DFT results

transition-state theory on optB88-vdW//r²SCAN+rVV10 gives the reaction [C4H10N]H* + RuO4 → [C4H10N]ORuO2(OH)* at a full inhibitor layer of butylamine (bound by BuNH2 → C4H11N*; 1.7 per nm²) on a-Si3N4 with 4.3 NH2/nm² and 4.3 NH/nm² (1.16 nm² slab cell, gas phase at 10 Pa) (remark: not checked against measurements; its edge-sharing tetrahedra may be unusually reactive; its electronic state is in doubt; one patch of a glass that a learned potential made; the adsorbed precursor is ionized, so this holds only at about one per cell; the slab has a lower form; with estimated vibrations) a log10 of the site-normalised net rate (s⁻¹) at 150 °C, parallel reactions not considered of 0.6, a log10 of the site-normalised net rate (s⁻¹) at 250 °C, parallel reactions not considered of 2.6 and a log10 of the site-normalised net rate (s⁻¹) at 350 °C, parallel reactions not considered of 2.6.

transition-state theory on optB88-vdW//r²SCAN+rVV10 predicts that the reaction O-H* + Hf(NMe2)4 → O-Hf(NMe2)3* + HNMe2 (Hf(NMe2)4 = tetrakis(dimethylamido)hafnium) at a full inhibitor layer of butanal (bound by butanal + H* → C4H9O*; 3.0 per nm²), less one molecule per cell, on hydroxylated m-ZrO2(-111) surface (4.5 bridging OH/nm²) (1.33 nm² slab cell, gas phase at 10 Pa) (remark: not checked against measurements; an unconfirmed saddle; the separated products may be too high; with estimated vibrations) has a log10 of the site-normalised net rate (s⁻¹) at 150 °C, parallel reactions not considered of 4.1, a log10 of the site-normalised net rate (s⁻¹) at 250 °C, parallel reactions not considered of 4.1 and a log10 of the site-normalised net rate (s⁻¹) at 350 °C, parallel reactions not considered of 3.3.

transition-state theory on optB88-vdW//r²SCAN+rVV10 gives the reaction O-H* + Hf(NMe2)4 → O-Hf(NMe2)3* + HNMe2 (Hf(NMe2)4 = tetrakis(dimethylamido)hafnium) at a full inhibitor layer of trimethoxy(phenyl)silane (bound by SiPh(OMe)3 + H* → SiC8H11O2* + CH4O; 2.5 per nm²), less one molecule per cell, on amorphous HfO2 with 6.7 OH per 100 Å² of surface (1.19 nm² slab cell, gas phase at 10 Pa) (remark: not checked against measurements; a higher saddle may lie on the way; a surface atom is drawn up, over an unknown barrier; an unconfirmed saddle; one patch of a glass that a learned potential made; the reference layer relaxed to a lower form; with estimated vibrations) a log10 of the site-normalised net rate (s⁻¹) at 150 °C, parallel reactions not considered of -1.4, a log10 of the site-normalised net rate (s⁻¹) at 250 °C, parallel reactions not considered of -2.1 and a log10 of the site-normalised net rate (s⁻¹) at 350 °C, parallel reactions not considered of -2.5.

transition-state theory on optB88-vdW//r²SCAN+rVV10 predicts that the reaction O-H* + RuCp2 → O-Ru(C5H5)* + CpH (RuCp2 = bis(cyclopentadienyl)ruthenium) at a full inhibitor layer of (dimethylamino)trimethylsilane (bound by SiMe3(NMe2) + H* → SiC3H9* + C2H7N; 0.7 per nm²) on methylated amorphous SiO2 with 2.8 Si-CH3/nm² and 1.4 OH/nm² (model of SiOCH) (1.45 nm² slab cell, gas phase at 10 Pa) (remark: not checked against measurements; one patch of a glass that a learned potential made; the slab may have a lower form; with estimated vibrations) has a log10 of the site-normalised net rate (s⁻¹) at 150 °C, parallel reactions not considered of -21.3, a log10 of the site-normalised net rate (s⁻¹) at 250 °C, parallel reactions not considered of -16.4 and a log10 of the site-normalised net rate (s⁻¹) at 350 °C, parallel reactions not considered of -13.1.

transition-state theory on rev-vdW-DF2//r²SCAN+rVV10 gives the reaction HfCl4 → HfCl3* + Cl* at a full inhibitor layer of pyridine (bound by pyridine → C5H4N* + ½ H2; 4.7 per nm²), less one molecule per cell, on bare Cu(111) surface (1.48 nm² slab cell, gas phase at 10 Pa) (remark: not checked against measurements; from a constrained structure, not a true saddle; the inhibitors move aside, over an unknown barrier; the product can fall back, so it assumes a further step that takes 1 s; the top may be a constrained point on the way into the layer; with estimated vibrations) a log10 of the site-normalised net rate (s⁻¹) at 150 °C, parallel reactions not considered of -9.0, a log10 of the site-normalised net rate (s⁻¹) at 250 °C, parallel reactions not considered of -9.6 and a log10 of the site-normalised net rate (s⁻¹) at 350 °C, parallel reactions not considered of -10.0.

transition-state theory on optB88-vdW//r²SCAN+rVV10 predicts that the reaction C6H5* + H2 → C6H6 + H* at a full inhibitor layer of benzenethiol (bound by PhSH → C6H5* + S* + ½ H2; 2.0 per nm²) on bare Mo(110) surface (1.54 nm² slab cell, gas phase at 10 Pa) (remark: r2SCAN+rVV10 missed its lab check on layers' densities and losses; a lower path may exist; the loss may only thin the layer; the saddle may be that of another motion) has a log10 of the site-normalised net rate (s⁻¹) at 150 °C, parallel reactions not considered of -6.6, a log10 of the site-normalised net rate (s⁻¹) at 250 °C, parallel reactions not considered of -2.0, a log10 of the site-normalised net rate (s⁻¹) at 350 °C, parallel reactions not considered of 0.8 and a log10 of the site-normalised net rate (s⁻¹) at 450 °C, parallel reactions not considered of 1.5.

transition-state theory on rev-vdW-DF2//r²SCAN+rVV10 gives the reaction Ru(tmm)(CO)3 → C7H5O3Ru* + H* (by C-H scission; Ru(tmm)(CO)3 = tricarbonyl(trimethylenemethane)ruthenium) at a full inhibitor layer of 2,2,6,6-tetramethyl-3,5-heptanedione (enol) (bound by Hthd → C11H19O2* + ½ H2; 1.9 per nm²) on bare Ru(0001) surface (1.57 nm² slab cell, gas phase at 10 Pa) (remark: not checked against measurements; an unconfirmed saddle; assumes that the H is carried off; the inhibitors move aside, over an unknown barrier; the top may be a constrained point on the way into the layer; with estimated vibrations) a log10 of the site-normalised net rate (s⁻¹) at 150 °C, parallel reactions not considered of -24.4, a log10 of the site-normalised net rate (s⁻¹) at 250 °C, parallel reactions not considered of -20.0 and a log10 of the site-normalised net rate (s⁻¹) at 350 °C, parallel reactions not considered of -17.0.

transition-state theory on optB88-vdW//r²SCAN+rVV10 gives the reaction O-H* + Ru(tmm)(CO)3 → O-Ru(CO)3(tmm·H)* (Ru(tmm)(CO)3 = tricarbonyl(trimethylenemethane)ruthenium) on a-WO3 with 4.1 OH/nm² (W native oxide model) (1.46 nm² slab cell, gas phase at 10 Pa) (remark: r2SCAN+rVV10 missed its lab check on sticking probabilities; one patch of a glass that a learned potential made; the product can fall back, so it assumes a further step that takes 1 s) a log10 of the site-normalised net rate (s⁻¹) at 150 °C, parallel reactions not considered of -1.9, a log10 of the site-normalised net rate (s⁻¹) at 250 °C, parallel reactions not considered of -3.5, a log10 of the site-normalised net rate (s⁻¹) at 350 °C, parallel reactions not considered of -5.2 and a log10 of the site-normalised net rate (s⁻¹) at 450 °C, parallel reactions not considered of -6.4.

transition-state theory on rev-vdW-DF2//r²SCAN+rVV10 predicts that the reaction O-H* + Mo(C6H6)2 → O-Mo(C6H6)(C6H6·H)* on amorphous Ta2O5 with 4.7 OH per 100 Å² of surface (1.27 nm² slab cell, gas phase at 10 Pa) (remark: this method missed its lab check on sticking probabilities; a lower path may exist; a structure isn't fully relaxed; one patch of a glass that a learned potential made; the product can fall back, so it assumes a further step that takes 1 s; the slab has a lower form) has a log10 of the site-normalised net rate (s⁻¹) at 150 °C, parallel reactions not considered of -3.9, a log10 of the site-normalised net rate (s⁻¹) at 250 °C, parallel reactions not considered of -5.4, a log10 of the site-normalised net rate (s⁻¹) at 350 °C, parallel reactions not considered of -6.8 and a log10 of the site-normalised net rate (s⁻¹) at 450 °C, parallel reactions not considered of -7.7.

transition-state theory on r²SCAN+rVV10 gives the reaction [CH3O]* + Ru(EtCp)(dmpd) → dmpd* + [CH3O]Ru(EtCp) (Ru(EtCp)(dmpd) = (2,4-dimethylpentadienyl)(ethylcyclopentadienyl)ruthenium) at a full inhibitor layer of trimethoxy(propyl)silane (bound by Si(nPr)(OMe)3 → SiC5H13O2* + CH3O*; 1.7 per nm²), less one molecule per cell, on bare TiN(100) surface (1.78 nm² slab cell, gas phase at 10 Pa) (remark: not checked against measurements; from a constrained structure, not a true saddle; its electronic state is in doubt; with estimated vibrations) a log10 of the site-normalised net rate (s⁻¹) at 150 °C, parallel reactions not considered of -21.3, a log10 of the site-normalised net rate (s⁻¹) at 250 °C, parallel reactions not considered of -16.9 and a log10 of the site-normalised net rate (s⁻¹) at 350 °C, parallel reactions not considered of -13.9.

transition-state theory on rev-vdW-DF2//r²SCAN+rVV10 gives the reaction O-H* + MoO2Cl2 → O-MoO2Cl* + HCl at a full inhibitor layer of 1,2,4-triazole (bound by triazole + OH* → C2H2N3* + H2O; 2.7 per nm²), less one molecule per cell, on amorphous Al2O3 with 7.2 OH per nm² (1.11 nm² cell, gas at 10 Pa) (remark: not checked against measurements; one patch of a glass that a learned potential made; the slab has a lower form; with estimated vibrations) a log10 of the site-normalised net rate (s⁻¹) at 250 °C, parallel reactions not considered of 4.2, a log10 of the site-normalised net rate (s⁻¹) at 400 °C, parallel reactions not considered of 4.1 and a log10 of the site-normalised net rate (s⁻¹) at 550 °C, parallel reactions not considered of 3.7.

transition-state theory on HSE06-D3(BJ)//r²SCAN+rVV10 gives the reaction PH3 → PH2* + H* on 2×1-reconstructed Ge(100) with both atoms of each dimer terminated by one H apiece (1.28 nm² slab cell, gas phase at 10 Pa) (remark: r2SCAN+rVV10 missed its lab check on sticking probabilities; the product can fall back, so it assumes a further step that takes 1 s) a log10 of the site-normalised net rate (s⁻¹) at 150 °C, parallel reactions not considered of -11.7, a log10 of the site-normalised net rate (s⁻¹) at 250 °C, parallel reactions not considered of -9.6, a log10 of the site-normalised net rate (s⁻¹) at 350 °C, parallel reactions not considered of -9.8 and a log10 of the site-normalised net rate (s⁻¹) at 450 °C, parallel reactions not considered of -10.0.

transition-state theory on r²SCAN+rVV10 gives the reaction HfCp(NMe2)3 → C11H22HfN3* + H* (by C-H scission; HfCp(NMe2)3 = (cyclopentadienyl)tris(dimethylamido)hafnium) at a full inhibitor layer of thiophene (bound by thiophene → C4H4S*; 2.7 per nm²) on bare W(110) surface (1.48 nm² slab cell, gas phase at 10 Pa) (remark: not checked against measurements; a product has no bond to the surface, and might desorb; assumes that the H is carried off; with estimated vibrations) a log10 of the site-normalised net rate (s⁻¹) at 150 °C, parallel reactions not considered of -7.8, a log10 of the site-normalised net rate (s⁻¹) at 250 °C, parallel reactions not considered of -7.6 and a log10 of the site-normalised net rate (s⁻¹) at 350 °C, parallel reactions not considered of -7.5.

transition-state theory on rev-vdW-DF2//r²SCAN+rVV10 gives the reaction [C4H9S]* + HfCl4 → Cl* + [C4H9S]HfCl3 at a full inhibitor layer of butanethiol (bound by BuSH → C4H9S* + ½ H2; 6.1 per nm²) on bare Co(0001) surface (1.47 nm² slab cell, gas phase at 10 Pa) (remark: not checked against measurements; a higher saddle may lie on the way; an inhibitor lifts off the surface, over an unknown barrier; an unconfirmed saddle; the separated products may be too high; with estimated vibrations) a log10 of the site-normalised net rate (s⁻¹) at 150 °C, parallel reactions not considered of -22.7, a log10 of the site-normalised net rate (s⁻¹) at 250 °C, parallel reactions not considered of -18.4 and a log10 of the site-normalised net rate (s⁻¹) at 350 °C, parallel reactions not considered of -15.6.

transition-state theory on optB88-vdW//r²SCAN+rVV10 predicts that the reaction Si-[C3H9Si]* + Hf(NMe2)4 → Si-Hf(NMe2)3* + [C3H9Si]NMe2* (Hf(NMe2)4 = tetrakis(dimethylamido)hafnium) at a full inhibitor layer of (dimethylamino)trimethylsilane (bound by SiMe3(NMe2) → SiC3H9* + C2H6N*; 1.3 per nm²) on bare C54-TiSi2(001) (1.57 nm² cell, gas at 10 Pa) (remark: not checked against measurements; other bonds change too; the slab has a lower form; with estimated vibrations) has a log10 of the site-normalised net rate (s⁻¹) at 150 °C, parallel reactions not considered of -20.2, a log10 of the site-normalised net rate (s⁻¹) at 250 °C, parallel reactions not considered of -17.7 and a log10 of the site-normalised net rate (s⁻¹) at 350 °C, parallel reactions not considered of -16.0.

transition-state theory on r²SCAN+rVV10 gives the reaction N-H* + Si2H6 → N-SiH3* + SiH4 on amorphous Si2N2O surface terminated with 1.7 NH2, 3.4 OH and 3.4 NH groups per nm² (1.18 nm² slab cell, gas phase at 10 Pa) (remark: this method missed its lab check on sticking probabilities; its edge-sharing tetrahedra may be unusually reactive; one patch of a glass that a learned potential made; the slab has a lower form; with estimated vibrations) a log10 of the site-normalised net rate (s⁻¹) at 150 °C, parallel reactions not considered of -15.1, a log10 of the site-normalised net rate (s⁻¹) at 250 °C, parallel reactions not considered of -12.1, a log10 of the site-normalised net rate (s⁻¹) at 350 °C, parallel reactions not considered of -10.0 and a log10 of the site-normalised net rate (s⁻¹) at 450 °C, parallel reactions not considered of -8.5.

transition-state theory on r²SCAN+rVV10 gives the reaction Si-H* + MoOF4 → Si-(MoOF4·H)* on 2×1-reconstructed Si(100) with both atoms of each dimer terminated by one H apiece (1.18 nm² slab cell, gas phase at 10 Pa) (remark: this method missed its lab check on sticking probabilities; an electron probably moves on adsorption; the product can fall back, so it assumes a further step that takes 1 s; with estimated vibrations) a log10 of the site-normalised net rate (s⁻¹) at 150 °C, parallel reactions not considered of -12.9, a log10 of the site-normalised net rate (s⁻¹) at 250 °C, parallel reactions not considered of -12.8, a log10 of the site-normalised net rate (s⁻¹) at 350 °C, parallel reactions not considered of -12.8 and a log10 of the site-normalised net rate (s⁻¹) at 450 °C, parallel reactions not considered of -12.8.

transition-state theory on HSE06-D3(BJ)//r²SCAN+rVV10 predicts that the reaction O-H* + MoO2Cl2 → O-MoO2Cl* + HCl at a full inhibitor layer of (dimethylamino)trimethylsilane (bound by SiMe3(NMe2) + H* → SiC3H9* + C2H7N; 2.7 per nm²), less one molecule per cell, on amorphous MoO3 with an OH density of 4.1 nm⁻², as a model of native Mo oxide (1.46 nm² slab cell, gas phase at 10 Pa) (remark: not checked against measurements; a structure isn't fully relaxed; from a constrained structure, not a true saddle; one patch of a glass that a learned potential made; with estimated vibrations) has a log10 of the site-normalised net rate (s⁻¹) at 250 °C, parallel reactions not considered of 1.5, a log10 of the site-normalised net rate (s⁻¹) at 400 °C, parallel reactions not considered of 1.0 and a log10 of the site-normalised net rate (s⁻¹) at 550 °C, parallel reactions not considered of 0.6.